orthorhombic GaBi (gallium bismide) in No. 58 was studied in r²SCAN+rVV10, where its density equals 7.58 g/cm³, its crystal binding energy relative to isolated atoms equals 2.72 eV atom⁻¹ and its density of states at the Fermi level equals 0.05 per eV per atom. Ti2MnN in P63/mmc was studied in r²SCAN, where its ΔH$_f$ equals -1.04 eV atom⁻¹. monoclinic IrLa$_2$O$_6$Pd in No. 14 was studied in r²SCAN, where its average volume per atom equals 13.1 Å³/atom. Within r²SCAN, the (011) surface of Ti3TcO8 in C222 is found to have a surface energy per unit area of 1.07 J/m2. Within r²SCAN, monoclinic Mo$_3$N$_4$ in No. 14 is found to have a ΔH$_f$ of -0.55 eV atom⁻¹. monoclinic AuSeTa in No. 9 was studied in r²SCAN+rVV10 (remark: the magnetic order is undecided), where its net magnetic moment μ equals 0.07 Bohr magnetons per atom. Within DD-RSH-CAM with spin-orbit coupling, cubic CdTe (cadmium(II) telluride) in No. 204 is found to have a computed electronic band gap of 3.37 eV. When CdTe (zincblende, F-43m) is measured, the band gap is 1.4 eV. Within r²SCAN+rVV10 fit to orders, tetragonal CrSCl (chromium thiochloride) in No. 88 is found to have a magnon bandwidth from energy mapping of 57 meV, a θ$_{CW}$ (fit to energies of magnetic configurations) of 219 K, a MFA Curie temperature from a fit to different magnetic orderings of 219 K and a spin wave stiffness coefficient from exchange constants fitted to spin configurations of 39 meV Å². Tl5Si2 in P-3m1 was studied in r²SCAN, where its density equals 9.15 g/cm³, its decomposition energy (negative if stable) equals 46 meV per atom, its crystal binding energy relative to isolated atoms equals 2.78 eV atom⁻¹ and its density of states at the Fermi level equals 0.41 per eV per atom. Within r²SCAN, triclinic Al$_{11}$Mn$_4$ in No. 2 (no spin) is found to have a density of 4.19 g/cm³, a crystal binding energy relative to isolated atoms of 3.66 eV atom⁻¹ and a density of states at the Fermi level of 0.427 per eV per atom. Within r²SCAN+rVV10, orthorhombic Al$_2$GeSb$_2$ in No. 25 is found to have an average volume per atom of 27.9 Å³/atom. orthorhombic BiHfInSe in No. 35 was studied in r²SCAN+rVV10, where its max. atomic moment equals 0.27 Bohr magnetons, its volume magnetization μ$_{0M}$ equals 0.00 T, its modulus of the electron spin polarization P(E$_F$) equals 0.00 % and its lowest energy among non-FM spin configurations, referenced to FM equals -8 meV per magnetic atom. Within r²SCAN+rVV10, Mn3In2Al4Te7Se5 in Pmm2 is found to have a max. atomic moment of 4.29 Bohr magnetons, a volume magnetization μ$_{0M}$ of 0.00 T and a lowest energy among non-FM spin configurations, referenced to FM of -93.7 meV per magnetic atom. Within r²SCAN, tetragonal CrS$_4$Sc$_2$ in No. 141 (remark: the magnetic order is undecided) is found to have a net magnetic moment μ of 0.00 Bohr magnetons per atom. cubic CoNi$_4$Zr in No. 216 was studied in r²SCAN, where its shear modulus equals 97 GPa and its modulus of elasticity in tension equals 250 GPa. triclinic GeNiO$_6$W in No. 1 was studied in r²SCAN+U (remark: the magnetic order is undecided), where its net magnetic moment μ equals 0.22 Bohr magnetons per atom. Within r²SCAN, monoclinic In$_5$Si$_2$ in No. 12 is found to have a density of 5.90 g/cm³, a crystal binding energy relative to isolated atoms of 3.03 eV atom⁻¹ and a density of states at the Fermi level of 0.31 per eV per atom. In3C in R-3m was studied in r²SCAN, where its density equals 6.48 g/cm³, its decomposition energy (negative if stable) equals 265 meV per atom, its crystal binding energy relative to isolated atoms equals 3.44 eV atom⁻¹ and its density of states at the Fermi level equals 0.24 per eV per atom. Ti4Mn6AlGe in P-3m1 (j: 0.92, double counting: fixed, bands: pbesol, kelvin: 600) was studied in PBEsol+DMFT at 600 K with J = 0.92 eV and a fixed double counting, where its percentage of magnetic-ion-derived states at the poorer edge of the DMFT gap E$_g$, reported as 0 if E$_g$ is zero or set by a wide band equals 0.00 %. monoclinic Er$_8$Mn$_3$Mo$_5$O$_{28}$ in No. 5 was studied in r²SCAN+U (remark: 4f levels left out), where its computed direct band gap equals 0.77 eV. orthorhombic BNiPd in No. 31 was studied in r²SCAN, where its ΔH$_f$ equals -0.17 eV atom⁻¹. Within r²SCAN+U+rVV10, by a search for non-collinear orders, Fe9(OH)27·5H2O in P1 is found to have a total magnetic moment allowing for noncollinear order of 0.00 μB per formula unit. Within r²SCAN, monoclinic C$_2$TiU$_2$ in No. 12 is found to have a ΔH$_f$ of -0.39 eV atom⁻¹. rhombohedral O$_4$Pb$_3$Ti in No. 160 was studied in r²SCAN+U+rVV10, where its net magnetic moment μ equals 0.00 Bohr magnetons per atom. monoclinic As$_4$Tc in No. 9 was studied in r²SCAN, where its ΔH$_f$ equals -0.19 eV atom⁻¹. monoclinic SbSe$_3$ in No. 5 was studied in r²SCAN+rVV10, where its ΔH$_f$ equals -0.09 eV atom⁻¹. Within r²SCAN, TiCeGe2 in P21/m is found to have an average volume per atom of 21.2 Å³/atom. Within r²SCAN, tetragonal FeGaIr$_4$Mn$_6$ in No. 119 is found to have a ΔH$_f$ of -0.38 eV atom⁻¹. Within HSE, orthorhombic ordered Ga$_{0.5}$Al$_{0.5}$OHF$_2$ in No. 74 is found to have a computed direct band gap of 6.76 eV, a density of 2.73 g/cm³ and a decomposition energy (negative if stable) of 28 meV per atom. Within r²SCAN, Sr2PbSn in Amm2 is found to have a bulk modulus B of 33 GPa. Within r²SCAN, rhombohedral F$_6$InSc in No. 148 is found to have an average volume per atom of 15.3 Å³/atom. Within r²SCAN, the (111) facet of tetragonal NiPPd$_5$ in No. 123 is found to have a surface energy per unit area of 1.53 J/m2.